DFT results

rev-vdW-DF2 gives Ir substituting for one Al atom at a depth of 2.9 Å in Al-terminated NiAl(100) a height of Ir above the clean surface's top atoms of -2.73 Å, a displacement of Ir from the lattice site of 0.13 Å, a distance from Ir to the nearest Al of 2.53 Å, a distance from Ir to the nearest Ni of 2.65 Å, a Bader charge of Ir of -1.57 e and a largest displacement of a host atom of 0.33 Å.